Calculated properties

PtP2O6 in Pmna, orthorhombic by DFT-r2SCAN => C11 153 GPa, C12 50.5 GPa, C13 19.4 GPa, C22 72.8 GPa, C23 -10.2 GPa, C33 67.4 GPa